At the LAK on r2SCAN geometries level, Ga-site-doped GaSb (F-43m) with 5.5×10²⁰ Si atoms per cm³ (3.12% of that sublattice) (periodic array of neutral dopants, at the undoped r2SCAN+rVV10 lattice, no spin-orbit coupling) (remark: not checked against measurements) shows a Fermi level relative to the conduction band minimum in the rigid-band model of the undoped host with the same number of electrons of 0.464 eV and a Fermi-level DOS of the undoped crystal in the rigid-band approximation (RBA) at the same electron density n of 3.2e+21 per eV per cm³.